non-crystalline SiO$_2$ carrying 4.1 OH per nm² of surface, Br atom (in Br2Sn; bonded to Sn; one of 2 alike) of the adsorbed product of the step O-H* + O-SnBr3* → (O)2SnBr2* + HBr (earlier: SnBr4 binds at O-H and loses Br as HBr), coverage 0.69 per nm² by r2SCAN ΔSCF on r2SCAN+rVV10 geometries (remark: its lab check passed, but had no case like this; one small patch, and a learned potential made the glass; the surface is metastable, as it has a lower form; the product may have lower forms) => Br 3d5/2 binding energy (referenced to the vacuum level of the adsorbate-free surface, calibrated to one measured line) 76.25 eV
amorphous Ga-Zn oxide (Ga:Zn = 1:1), O atom (bonded to 3 Ga and 1 Zn at 1.92 to 2.22 Å), defect-free, quenched sample 5 by r2SCAN (remark: such values missed their lab check; a learned potential made the glass) => ¹⁷O C_Q 3.70 MHz, asymmetry η$_Q$ of the quadrupole coupling tensor 0.74
MgZnO$_2$(Pmc21):Zr_Mg 6.25%, 1.3×10²¹ cm⁻³, ordered alloy, periodic array of neutral dopants, at the undoped r2SCAN lattice, no spin-orbit coupling by HSE06 on r2SCAN geometries (remark: this method missed its lab check) => rigid-band blue shift of the absorption edge of the undoped host at the same electron density 1.617 eV, optical effective mass m*$_{opt}$ from rigidly filling the undoped host's conduction band with as many electrons 0.575 m₀, unscreened Drude plasma frequency of the pure host with equivalent rigid-band electron doping 2.52 eV
m-hafnium oxide, complex of a Nb substitutional on Hf and an Y substitutional on Hf, charge +1, spin 1/2, about C1 symmetry, nucleus: O with 3 Hf at 2.03 to 2.16 Å, 2.74 Å from the atom with the most spin by HSE06 => ¹⁷O A$_{iso}$ -10.4 MHz, axial component of the ¹⁷O hyperfine tensor, (A∥ − A$_{iso}$)/2 -10.5 MHz, ¹⁷O nuclear quadrupole coupling e²Qq/h -1.34 MHz, asymmetry of the EFG tensor 0.83, Voronoi atomic spin population ρ 0.060 electrons, l = 0 projected spin population in the atom's PAW sphere 0.002 electrons
4H-silicon carbide, complex of a Be substitutional on Si and a Cl substitutional on C, on the hexagonal site of C and the quasi-cubic site of Si, net spin 0 μB at charge +1 and 1 μB at charge 0, in a metastable form at charge +1 by r2SCAN + one-dimensional multiphonon theory with HSE06 coupling (remark: depends on the cell's size; the carrier changes its orbital on the way; from an extrapolated curve; near or past the s-wave limit, so it only shows fast capture; such values missed their lab check badly, and real capture can be far faster) => electron-capture cross section of the +1 charge state at 300 K, direct multiphonon process 2.3e-13 cm²
reaction Ni(CH3NC(CH3)NCH2)(Me-amd)* → Ni(Me-amd)* + CH3NC(CH3)NCH2* on Al-terminated NiAl(100), Me-amd: N,N'-dimethylacetamidinate by harmonic transition-state theory on rev-vdW-DF2 (remark: this method missed its lab check on barriers; an earlier saddle may be higher) => log10 of the rate constant of the forward reaction in s⁻¹ at 200 °C 2.7, log10 of the rate constant of the forward reaction in s⁻¹ at 300 °C 4.3, log10 of the rate constant of the forward reaction in s⁻¹ at 400 °C 5.5, common logarithm of the rate constant of the back reaction in s⁻¹ per site, at 300 °C and unit coverages 0.0
corundum (alumina), complex of a C substitutional on O and a Ca substitutional on Al, charge -1, spin 1, about C1 symmetry, nucleus: Ca with 5 O at 2.07 to 2.34 Å and 1 C at 2.34 Å, part of the defect, 2.34 Å from the atom with the most spin by DD-PBE0 on HSE06 geometries => eQV_zz/h for ⁴³Ca -4.86 MHz, Voronoi atomic spin population ρ 0.059 electrons
amorphous-phase In$_2$O$_3$, O atom (bonded to 4 In; 3.52 Å from the defect) at two interstitial H from a split H2 (charge 0; as one H on metal and a hydroxyl; the metals nearest to either H are In at 1.9 Å, In at 2.1 Å, In at 2.6 Å, In at 2.6 Å and In at 3.1 Å) by r2SCAN (remark: not checked against measurements; a learned potential made the glass; includes a lasting rearrangement of the glass; with the core hole its sign may differ) => O 1s BE shift (initial state only) vs. mean O BE of the defect-free film 0.13 eV, initial-state O 1s core-level binding energy shift relative to the same atom in the defect-free structure -0.10 eV
amorphous indium gallium oxide with an atomic In:Ga ratio of 1:2, O atom (bonded to 1 In and 2 Ga; to 2 In and 2 Ga without the defect; 2.40 Å from the defect) at interstitial H (charge -1; as H on metal; nearest metals In at 1.7 Å, In at 2.3 Å, Ga at 3.0 Å, In at 3.1 Å and Ga at 3.1 Å) by r2SCAN (remark: not checked against measurements; a learned potential made the glass; usually not the lowest form at this charge; without the cell's charged background, about 0.2 eV higher per unit of positive charge; with the core hole its sign may differ) => O 1s BE shift (initial state only) vs. mean O BE of the defect-free film 0.14 eV, initial-state O 1s core-level binding energy shift relative to the same atom in the defect-free structure 0.18 eV
aqueous Ge(OH)F2-GeH3, before any attack on the bond shown by the dash by ωB97M-V/SMD//B3LYP-D4 => Ge(central)–Ge(leaving) Wiberg index 0.90, IAO charge on the central Ge atom 1.45 e, IAO charge q(Ge) of the leaving atom 0.33 e, energy of the highest occupied molecular orbital -10.758 eV, E(LUMO) (may correspond to a diffuse state) 0.664 eV
amorphous-phase Ga$_2$O$_3$, O atom (bonded to 3 Ga; 2.38 Å from the defect) at an O vacancy (charge 0; the missing O was bonded to 4 Ga; nearest metals Ga at 1.2 Å, Ga at 1.7 Å, Ga at 2.2 Å, Ga at 2.5 Å and Ga at 3.5 Å) by LAK on r2SCAN geometries (remark: such values missed their lab check; a learned potential made the glass; the sign means little, as η is near 1) => ¹⁷O C_Q 5.15 MHz
wurtzite gallium nitride, complex of a B substitutional on Ga and a Cd substitutional on Ga, in its lowest form at each charge by DD-r2SCAN (remark: not checked against measurements) => acceptor ionization energy (1−/0) 0.89 eV, pressure derivative of the (0/-1) level position above the valence-band maximum -3 meV/GPa, rate of change with pressure of E$_C$ − E$_T$ for the (0/-1) level 41 meV/GPa
otherwise clean InN(10$\bar{1}$0) surface, reaction Ga(CH3)2* → GaCH3* + CH3* (decomposition of an adsorbed fragment; the group's CH3 moves to a surface In atom that is three or more bonds from its site, and its Ga atom bonds to a surface N atom that is two bonds from its site) at two bonded surface atoms (In-H and N-Ga(CH3)2), 1.61 nm² cell by HSE06-D3(BJ)//r2SCAN+rVV10 (remark: r2SCAN+rVV10 missed its lab check on barriers) => reaction barrier 0.46 eV, reverse activation barrier E$_a$(rev) 0.44 eV
Si(111), with one H on each top Si atom, etch step (*Si)GeBr3 + HBr(g) → *SiH + GeBr4(g) (HBr breaking the last Ge-Si back bond), 1.15 nm² cell by transition-state theory on RPBE//r2SCAN+rVV10 (remark: r2SCAN+rVV10 missed its lab check on barriers; this method's largest rise lies between other states) => base-10 logarithm of the reaction rate in s⁻¹ per unoccupied site, starting from the gaseous reactant at 1 Torr and 25 °C -26.7, base-10 logarithm of the reaction rate in s⁻¹ per unoccupied site, starting from the gaseous reactant at 1 Torr and 250 °C -14.0, base-10 logarithm of the reaction rate in s⁻¹ per unoccupied site, starting from the gaseous reactant at 1 Torr and 600 °C -7.1
amorphous In-Ga-Zn-O (In:Ga:Zn = 3:2:1), H atom (neighbours In at 1.91 Å (which has 5 O), In at 2.01 Å (5 O), In at 2.43 Å (6 O); nearest O at 2.50 and 2.55 Å; H at 2.17 Å) at an O vacancy holding two H (charge 0; as two H on metals; the missing O was bonded to 2 In and 1 Ga; nearest metals Ga at 2.0 Å, In at 2.0 Å, In at 2.2 Å, Ga at 3.2 Å and Ga at 3.4 Å) by HSE06 on r2SCAN geometries (remark: such values missed their lab check, which had only other elements; a learned potential made the glass) => ²H quadrupole coupling C_Q (eQV_zz/h) 0.048 MHz, asymmetry η$_Q$ of the quadrupole coupling tensor 0.28
gaseous GaHMeCl, name: chlorohydrido(methyl)gallium by G0W0@ωB97X-D3(BJ)//ωB97X-D3(BJ) => E$_B$ of occupied level 1 (numbered from the HOMO, degenerate levels grouped) 10.7 eV
hexagonal lanthanum oxide (P$\bar{3}$m1), O self-interstitial, net spin 1 μB at charge -1 and 0 μB at charge -2 by HISS (remark: one charge is never the lowest (negative U); this method missed its lab check) => (2−/1−) double acceptor level above the valence band 2.16 eV, (2−/1−) double acceptor level below the conduction band 3.73 eV
formation of CuH(GeH$_3$)Cl from CuCl and GeH$_4$ by gas-phase oxidative addition by ωB97M-V//ωB97X-D3(BJ) => tunneling factor κ from the Eckart model at 100 °C for the triplet pathway's highest transition state 2.1, tunneling factor κ from the Eckart model at 200 °C for the triplet pathway's highest transition state 1.6, tunneling factor κ from the Eckart model at 300 °C for the triplet pathway's highest transition state 1.3, tunneling factor κ from the Eckart model at 400 °C for the triplet pathway's highest transition state 1.2
cleavage of the Si–O bond by H$_3$PO$_4$ in water for the Si(OH)F$_2$-OSiH$_3$ cluster model of SiO$_2$, 4 further explicit waters, etchant at 1 mol/L, associative path by B3LYP-D4/C-PCM (remark: this method missed its lab check) => Gibbs energy change at 25 °C on going from the structure at the foot of the ωB97M-V barrier to the one at its top 42.1 kJ mol⁻¹
heavily silicon-doped GaAlAs$_2$ (P-4m2) with 12.5% gallium-site substitution (1.4×10²¹ cm⁻³), ordered alloy, periodic array of neutral dopants, at the undoped r2SCAN lattice, no spin-orbit coupling by LAK on r2SCAN geometries (remark: not checked against measurements) => energy of the Γ valley above the CBM (undoped) 0.142 eV, change from undoped to doped in the band-edge-referenced energy of the conduction valley at k = 0 -0.042 eV, height of the conduction valley at 0.94 of the Γ-to-M distance above the conduction band minimum in the pristine host 0.247 eV, doping-induced change in the energy of the conduction valley at 0.94 of the way along Γ→M relative to the CBM 0.056 eV
tetragonal (P42/nmc) ZrO2 with Ti on 12.5% of the cation sites, clamped to the polar phase's (111) plane at 0% biaxial strain, in its own lowest orientation, one quasi-random Zr28Ti4O64 cell by r2SCAN+rVV10 => average Bader charge of Zr 2.69 e, average Bader charge of O -1.32 e
monoclinic zirconia, complex of a Ta substitutional on Zr and the H interstitial, charge -1, spin 1/2, about C1 symmetry, nucleus: H with 1 Ta at 1.81 Å and 1 Zr at 2.18 Å, part of the defect, 1.81 Å from the atom with the most spin by PBEsol on HSE06 geometries => A$_{iso}$(¹H) -14.7 MHz, ¹H anisotropic hyperfine constant b (A∥ = a + 2b) 4.94 MHz, Voronoi atomic spin population ρ 0.005 electrons
a Ga vacancy near the interface of pseudomorphic Al0.25Ga0.75N on GaN(0001), 6.2 Å into the GaN from interface 1, the Ga face, (0001), of GaN against Al0.25Ga0.75N, at a site bonded to 4 N, Fermi level at the VBM of GaN, against α-Ga by HISS (remark: one site in one model; a broken-symmetry spin state; a hybrid's energy for a metal is a doubtful reference; not checked against measurements) => defect formation energy E$_f$ for q = +1 6.70 eV
1T-HfS2 (P-3m1), interstitial Au by HSE06 (remark: not converged with the cell's size; a lower state may be missing; spin-orbit coupling matters here, and is left out; less sure for a partly filled d or f shell; a charge may not be stable; this method missed its lab check) => (2+/3+) triple donor level above the valence band 0.39 eV, (2+/3+) triple donor level below the conduction band 1.48 eV